Calculations on pseudomorphic Ni on Rh(110) with rev-vdW-DF2 (remark: the same calculation in r2SCAN+rVV10 missed its lab check on wetting; the program warned about an electronic state) yield a cohesive energy per atom of the first monolayer on the substrate, including film–substrate bonding, vs. free atoms (positive = bound) of 4.98 eV.
With LDA, we obtain for wurtzite GaN with Lu on 8.33% of the cation sites ((0001) film at +1% biaxial strain, one quasi-random Ga44Lu4N48 cell, lowest unconstrained path found for polarization reversal in 48 formula units) (remark: not checked against measurements) a switching barrier E_b of 102.6 meV per formula unit.
Calculations on the point defect Rh_C in cubic diamond (carbon) (charge +1, no free-carrier scattering, 1e20 defects/cm³) with HSE06 (partly with r²SCAN force constants) + T-matrix and Boltzmann transport (remark: the same calculation in r2SCAN missed its lab check on dopants that give free carriers; from a small supercell, whose images affect the defect strongly) yield an average phonon-defect scattering rate at 4 THz of 7.4 ns⁻¹, an average phonon-defect scattering rate at 6 THz of 1100 ns⁻¹, an average phonon-defect scattering rate at 8 THz of 87 ns⁻¹, an average phonon-defect scattering rate at 12 THz of 43 ns⁻¹, an average phonon-defect scattering rate at 16 THz of 83 ns⁻¹ and an average phonon-defect scattering rate at 24 THz of 110 ns⁻¹.
Calculations on an intact N2 molecule in the interstitial space of amorphous In–Ga–Zn oxide (In/Ga/Zn = 1/3/2) (at a site beside a void where it rests at charge 0 as an N2 molecule, with N bonded to no metal, and N bonded to no metal, Fermi level at the conduction band minimum, against N2 gas) with HISS (remark: a learned potential made the glass; not checked against measurements; without dispersion; one site in one model) yield a formation energy in charge state 0 of 0.93 eV.
Calculations on the Cu(111) surface with adsorbed Cu(CH3NC(CH3)NCH2) with rev-vdW-DF2 yield a Bader net charge Q_ads of -0.39 e, a work-function difference between the surface with and without the adsorbate, one adsorbate per 0.9 nm² of -1.24 eV and a highest harmonic wavenumber of the adsorbate of 3059 cm⁻¹.
Calculations on the ionizing electron–Fe(CO)(NO)2 collision in the gas phase that yields the Fe(CO)(NO) cation, a neutral NO fragment and 2 free electrons with r²SCAN-D4//ωB97X-D3(BJ) (remark: not checked against measurements; a ground state's spin is unsure) yield a thermochemical threshold at 0 K of 10.12 eV.
With r²SCAN ΔSCF, we obtain for a Ga atom (with a share of the trapped electrons; neighbours O at 1.80 and 1.89 Å; nearest metal Ga at 2.46 Å; 3.21 Å from the defect) at interstitial H (charge -1; as a hydroxyl; nearest metals Zn at 2.4 Å, Ga at 2.5 Å, In at 2.5 Å, In at 2.8 Å and Ga at 3.2 Å) in a-InGaZnO4 (low density, 5.53 g/cc) (remark: not checked against measurements; a learned potential made the glass; metals trap two of the electrons, and in HSE06 such forms are almost never as stable as charge +1; includes a lasting rearrangement of the glass; without the cell's charged background, about 0.2 eV higher per unit of positive charge) a Ga 2p core-level shift (CLS) from the mean Ga binding energy in the pristine film of 0.04 eV.
With RPBE//rev-vdW-DF2, we obtain for the CO2* → CO* + O* step on an Ir(111) surface pre-dosed with 5.8 CO per nm² (1.03 nm² cell) an E_a from the adsorbed reactant of 1.45 eV, a reverse E_a relative to isolated adsorbed products of 1.27 eV, an E_TS − E(gas-phase reactant) of 1.50 eV and a change in transition-state energy from the clean surface, with both energies relative to the gas of 0.41 eV.
Calculations on an N atom (bonded to 2 C and Hf) of intact adsorbed Hf(NEtMe)4 on bare α-Al2O3(0001) (coverage 0.73 per nm²) with PBEsol ΔSCF on r²SCAN+rVV10 geometries (remark: not checked against measurements) yield a N 1s core-level shift relative to N bonded to 2 C and one Hf in gas-phase Hf(NEtMe)4 of -0.15 eV.
With r²SCAN+rVV10, we obtain for the reaction O-AlMeCl* + H2O + H2O → O-AlCl(OH)* + CH4 + H2O (co-reactant's ligand exchange; following O-H* + AlMe2Cl → O-AlMeCl* + CH4; the grafted Al is bonded to one O and one OH of the surface) on OH-terminated α-cristobalite SiO2(101), 4.9 single SiOH/nm² (1.63 nm² cell) a TS distance between the H and O atoms that become bonded of 0.99 Å, a TS distance between the H and C atoms that become bonded of 1.49 Å, a TS distance between the Al and O atoms that become bonded of 1.76 Å, a transition-state interatomic distance of the O–H bond broken in the reaction, smaller of two values of 1.17 Å, a TS bond length of the longer of the two O–H bonds that are cleaved of 1.70 Å and a TS bond length of the Al–C bond that is cleaved of 2.05 Å.
Calculations on SiClF* -> SiF* + Cl* on δ-Ni2Si(100) with Ni termination, in the b < a < c setting with r²SCAN+rVV10//rev-vdW-DF2 (remark: not checked against measurements) yield a ΔE_rxn (species adsorbed separately) of 0.11 eV.
With RPBE on r²SCAN geometries, we obtain for the antiphase boundary with (001) as its boundary plane in AuCu3 (space group Pm-3m) (with a shift of 1/2[110]) (remark: the same calculation in r2SCAN missed its lab check) a fault energy per unit area of 16.0 mJ/m².
With r²SCAN with spin–orbit coupling, we obtain for B2Lu3Ni7 (space group P63/mmc) (r2SCAN structure) an average Fermi velocity of 3.16 ×10⁵ m/s.
With rev-vdW-DF2, we obtain for the transition state for diffusion of H into the Al-terminated θ-CuAl2(001) surface (the most weakly bound atom of an adsorbed layer of 9.6 H atoms/nm² (7 per cell), with the others left on the surface, between its most stable site up to 2.15 Å deep and that 2.15 to 5 Å deep) (remark: the saddle leads to a state with another adatom moved) a greatest distance moved by a host atom under the combined influence of the cell's H atoms of 0.94 Å and a host deformation energy E_def (per cell, all H atoms combined) of 1.21 eV.
Calculations on a parallel bilayer of ZrSe2 on GaSe sliding from AbbA BcA to AbbA CaB stacking (sites lettered from the bottom, anions in capitals, strained to a common lattice) with optB86b-vdW (remark: not checked against measurements; sensitive to the choice of valence shells) yield an interlayer binding energy (in AbbA BcA stacking) of 20.83 meV/Å², a sliding barrier (out of AbbA BcA stacking) of 22.82 meV per unit cell, a sliding barrier per area (out of AbbA BcA stacking) of 1.855 meV/Å², a sliding barrier (out of AbbA CaB stacking) of 7.04 meV per unit cell and a peak interlayer shear stress (out of AbbA BcA stacking) of 365 MPa.
With HSE06-D3(BJ)//r²SCAN+rVV10, we obtain for the etch step (*Ge)(*GeH)2GeH + H2O(g) + H2O(g) → (*Ge)(*GeH)GeH(OH) + *GeH2 + H2O(g) (H2O breaking the Ge-Ge chain bond, with a second H2O as the proton's relay) on H-covered Ge(110) with one adatom bound to each topmost Ge (1.36 nm² cell) (remark: its k-points omit Γ, so the gap may be too wide) a position of the slab's lowest empty electronic level after the step and loss of any gaseous product (vacuum level set to zero) of -2.90 eV.
Calculations on a-In-Ga-Zn-O (In:Ga:Zn = 1:4:1) containing an O_i defect (at a site where it rests at charge 0 as a peroxide ion, with O bonded to Zn at 1.96 Å, Ga at 2.08 Å, and O bonded to Ga at 1.88 Å, Zn at 2.08 Å, Fermi level at the conduction band minimum, against ½O2) with HSE06 (relaxed in HSE06) (remark: a learned potential made the glass; not checked against measurements, and a related check on crystals missed; one site in one model) yield a formation energy in charge state 0 of 0.72 eV, a formation energy in charge state -1 of 0.14 eV and a formation energy in charge state -2 of -0.99 eV.
Calculations on yttrium-doped wurtzite Al0.75Sc0.25N (4.17% of cation sites) (stress-free, one quasi-random Al34Sc12Y2N48 cell, lowest unconstrained path found for polarization reversal in 48 formula units) with HSE06 on r²SCAN+rVV10 geometries yield a calculated band gap (at the transition state) of 3.98 eV.
With r²SCAN+rVV10, we obtain for the perovskite compound BaZrO3 (stress-free, space group I4/mcm) (remark: not checked against measurements) a shortest pseudocubic lattice constant of 4.192 Å, a middle pseudocubic lattice constant of 4.192 Å, a longest pseudocubic lattice constant of 4.197 Å, a formula unit volume V_fu of 73.77 Å³ and a maximum displacement from an ideal lattice site of 0.10 Å.
Calculations on indium-doped wurtzite AlN (33.3% of cation sites) ((0001) film at +2% biaxial strain, one quasi-random Al32In16N48 cell, single domain) with r²SCAN+rVV10 yield a clamped-ion term e33^(0) of -0.50 C/m2, an e33^int of 2.16 C/m2 and a C33 at fixed internal atomic coordinates of 389 GPa.
Calculations on the reaction Mo* + 3 HCOOH(g) → Mo(HCOO)3(g) + 1.5 H2(g) at the added Mo atom (originally bonded to 4 Mo) on Mo(110) with an adatom (1.75 nm² cell) with RPBE//r²SCAN+rVV10 (remark: not checked against measurements) yield a net reaction energy per atom removed of 0.23 eV.
With r²SCAN+rVV10, we obtain for yttrium-doped wurtzite GaN (33.3% of cation sites) ((0001) film at +3% biaxial strain, one quasi-random Ga32Y16N48 cell, uniform polarization reversal through the layered hexagonal structure) (remark: not checked against measurements) a switching barrier E_b of 220.6 meV per formula unit and an energy offset of the reversed-polarization state from the starting state, without dopant migration of -0.4 meV per formula unit.
With PBEsol, we obtain for interstitial As in beta-Si3N4 (space group P63/m) (in the lowest form on its migration path) (remark: not checked against measurements) a relaxation volume in charge state -1 with the Fermi level at the valence band maximum of 5.2 Å³ and a relaxation volume at charge -1, Fermi level at the bottom of the conduction band of 3.1 Å³.
With r²SCAN+rVV10//rev-vdW-DF2, we obtain for bond scission in Ta(HCl)(NH2)* to give Ta(NH2)* and HCl* on the N-terminated ε-TaN(10-11) slab (remark: the same calculation in rev-vdW-DF2 missed its lab check; freeing the products takes more than this barrier; the barrier may be far too high, as the path may not begin at the reactant's lowest pose; a reactant or product has no intact minimum; further bonds break past the saddle) an E_a from the adsorbed reactant of 0.45 eV.